[DFT-r2SCAN] Zr3Se3S2Te (space group P1): orientationally averaged effective hole mass (harmonic average) = 0.344 mₑ